Task: estimate the r2SCAN meta-GGA result for MoSi$_{2}$(110)/Si(111) interface with In substituted for Si (impurity sheet density 1.95×10¹⁴ cm⁻²) (remark: the contact is strongly strained; an idealized interface; this method failed its lab check).
Answer: energy relative to the main interface site (in place of Si, in the interior of Si) 1.29 eV, energy relative to the main interface site (in place of Si, in the sixth atomic layer of Si) 1.23 eV, energy relative to the main interface site (in place of Si, in the third atomic layer of Si) 1.04 eV, energy relative to the main interface site (in place of Si, in the first atomic layer of Si) 0.97 eV, energy relative to the main interface site (in place of Si, in the first atomic layer of MoSi2) 0.00 eV and energy relative to the main interface site (in place of Si, in the interface) 0.01 eV

Task: estimate the r²SCAN+rVV10 with HSE06 band edges result for iron(110)/zirconium silicate (101).
Answer: electron barrier 2.49 eV

Q: What does r²SCAN+rVV10 with HSE06 band edges give for P-6m2 InSe(0001) on P4mm PbTiO3(100)?
A: The valence offset (film less substrate) is 0.47 eV and the conduction offset (film less substrate) is -1.28 eV.

Task: estimate the r²SCAN+rVV10 with HSE06 band edges result for F-43m BAs(110) on Ia-3 La2O3(110).
Answer: valence offset (film less substrate) 1.84 eV and conduction offset (film less substrate) -1.32 eV